orthorhombic KNbO3(010)/cubic SrTiO3(100) heterointerface, coincidence cell 3 | r²SCAN+rVV10 with HSE06 band edges | VBO (KNbO3 − SrTiO3): -1.28 eV | CBO (KNbO3 − SrTiO3): -1.32 eV
tetragonal Ba2ZrS4(001)/tetragonal ThSiO4(110) heterointerface | r²SCAN+rVV10 with HSE06 band edges | VBO (Ba2ZrS4 − ThSiO4): 2.77 eV | CBO (Ba2ZrS4 − ThSiO4): -2.67 eV
rhombohedral IrF3(10-14)/cubic SrTe(100) heterointerface, coincidence cell 2 | r²SCAN+rVV10 with HSE06 band edges | VBO (IrF3 − SrTe): -0.353 eV | CBO (IrF3 − SrTe): 0.680 eV
trigonal CaZn2As2(0001)/cubic InP(111)A heterointerface, coincidence cell 2 | r²SCAN+rVV10 with HSE06 band edges | VBO (CaZn2As2 − InP): 0.781 eV | CBO (CaZn2As2 − InP): 0.613 eV
orthorhombic CsS(101)/cubic LiBr(100) heterointerface | r²SCAN+rVV10 with HSE06 band edges | VBO (CsS − LiBr): 1.81 eV | CBO (CsS − LiBr): -1.62 eV
hexagonal LiNbO2(0001)/hexagonal BN(0001) heterointerface | r²SCAN+rVV10 with HSE06 band edges | VBO (LiNbO2 − BN): 5.13 eV | CBO (LiNbO2 − BN): 1.97 eV
monoclinic SrGeO3(10-1)/orthorhombic YCuS2(100) heterointerface | r²SCAN+rVV10 with HSE06 band edges | VBO (SrGeO3 − YCuS2): -3.06 eV | CBO (SrGeO3 − YCuS2): -0.442 eV
Pm-3m KMgH3(100) on P63/mmc MoSe2(0001) | r²SCAN+rVV10 with HSE06 band edges | VBO (KMgH3 − MoSe2): 0.346 eV | CBO (KMgH3 − MoSe2): 2.56 eV
I41/a ZrGeO4(001) on R3m InSe(0001) | r²SCAN+rVV10 with HSE06 band edges | VBO (ZrGeO4 − InSe): -3.18 eV | CBO (ZrGeO4 − InSe): 1.52 eV
trigonal MgO2H2(0001)/hexagonal MoS2(0001) heterointerface | r²SCAN+rVV10 with HSE06 band edges | VBO (MgO2H2 − MoS2): -0.272 eV | CBO (MgO2H2 − MoS2): 4.83 eV
cubic GaP(111)B/GaSe(0001) [P-6m2] heterointerface | r²SCAN+rVV10 with HSE06 band edges | VBO (GaP − GaSe): 1.21 eV | CBO (GaP − GaSe): 1.64 eV
cubic Ge(100)/monoclinic Ca3WO6(001) heterointerface | r²SCAN+rVV10 with HSE06 band edges | VBO (Ge − Ca3WO6): 3.89 eV | CBO (Ge − Ca3WO6): -0.0589 eV
cubic RbCaF3(110)/cubic Ge(110) heterointerface, coincidence cell 2 | r²SCAN+rVV10 with HSE06 band edges | VBO (RbCaF3 − Ge): -6.25 eV | CBO (RbCaF3 − Ge): 1.80 eV
orthorhombic K2PtS2(001)/tetragonal ZnF2(100) heterointerface | r²SCAN+rVV10 with HSE06 band edges | VBO (K2PtS2 − ZnF2): 5.39 eV | CBO (K2PtS2 − ZnF2): 1.64 eV
InSe(0001) [P63/mmc]/cubic CaS(100) heterointerface | r²SCAN+rVV10 with HSE06 band edges | VBO (InSe − CaS): -0.147 eV | CBO (InSe − CaS): -2.42 eV
trigonal SnSe2(0001)/cubic PbSe(111) heterointerface | r²SCAN+rVV10 with HSE06 band edges | VBO (SnSe2 − PbSe): -1.28 eV | CBO (SnSe2 − PbSe): -0.327 eV
cubic InAs(110)/tetragonal CuInS2(101) heterointerface | r²SCAN+rVV10 with HSE06 band edges | VBO (InAs − CuInS2): 0.319 eV | CBO (InAs − CuInS2): -0.579 eV
trigonal CaSb2O6(10-12)/orthorhombic Ta3N5(110) heterointerface | r²SCAN+rVV10 with HSE06 band edges | VBO (CaSb2O6 − Ta3N5): -2.30 eV | CBO (CaSb2O6 − Ta3N5): 0.267 eV
rhombohedral Bi2Se3(0001)/cubic CdS(111)A heterointerface | r²SCAN+rVV10 with HSE06 band edges | VBO (Bi2Se3 − CdS): -0.365 eV | CBO (Bi2Se3 − CdS): -2.25 eV
InSe(0001) [P-6m2]/hexagonal MoTe2(0001) heterointerface, coincidence cell 2 | r²SCAN+rVV10 with HSE06 band edges | VBO (InSe − MoTe2): -0.443 eV | CBO (InSe − MoTe2): -0.550 eV
P-1 Mg2V2O7(010) on Pnna GeAsSe(001) | r²SCAN+rVV10 with HSE06 band edges | VBO (Mg2V2O7 − GeAsSe): -2.58 eV | CBO (Mg2V2O7 − GeAsSe): -0.636 eV
monoclinic LaTaO4(100)/cubic Cu3VSe4(110) heterointerface | r²SCAN+rVV10 with HSE06 band edges | VBO (LaTaO4 − Cu3VSe4): -2.48 eV | CBO (LaTaO4 − Cu3VSe4): 0.825 eV
Fd-3m Ge(100) on I-42m Cu2WS4(001) | r²SCAN+rVV10 with HSE06 band edges | VBO (Ge − Cu2WS4): 1.56 eV | CBO (Ge − Cu2WS4): -0.0673 eV
monoclinic SrSiO3(11-1)/rhombohedral GeTe(11-20) heterointerface | r²SCAN+rVV10 with HSE06 band edges | VBO (SrSiO3 − GeTe): -4.20 eV | CBO (SrSiO3 − GeTe): 1.55 eV